First-principles data

trigonal NbSi4C5 in P3m1, no. 156 / GFN1-xTB (tight binding) / density of states within about 0.4 eV of the Fermi level 0.363 states/eV per atom
orthorhombic Cs2PdSe2 in Immm, no. 71 / DFT (PBEsol) / shear modulus (Hill average) 11.04 GPa / Young's modulus (Hill average) 29.37 GPa / Poisson's ratio (Hill average) 0.331 / longitudinal speed of sound in a polycrystal 2.778 km/s / transverse speed of sound in a polycrystal 1.397 km/s / elastic Debye temperature 148.3 K
rhombohedral K3CuC4N4 in R3c, no. 161, neutral missing N atom (site 1 of 2), 24-atom cell / DFT (r2SCAN) / net spin moment of the cell 3 μB / largest spin moment on one atom 1.664 μB
Ir2PdGa3 in P4/mmm / DFT (PBEsol) / density of states within about 0.2 eV of the Fermi level 0.245 states/eV per atom
cubic FeAl2 in Fd-3m, no. 227, neutral Al antisite on the Fe site, 24-atom cell / DFT (r2SCAN) / mean outward shift of the defect site's first shell of neighbours 0.072 Å / largest shift of a host atom 0.157 Å
kingstonite (Rh3S4) in C2/m, neutral Rh vacancy (site 2 of 4), 42-atom cell, S-rich / vdW-DF-C09 (remark: doubtful: it includes the strain energy of another functional's geometry) / formation energy 1.20 eV
monoclinic Fr6H2BrF3 in Cm, no. 8 / DFT (PBEsol) / formation energy -1.58 eV per atom
Mg2CdZn5O8 in R3m, neutral Cd interstitial, 48-atom cell / hybrid DFT (HSE06) / theoretical widest gap near the Fermi level 1.657 eV / theoretical gap between filled and empty levels 1.657 eV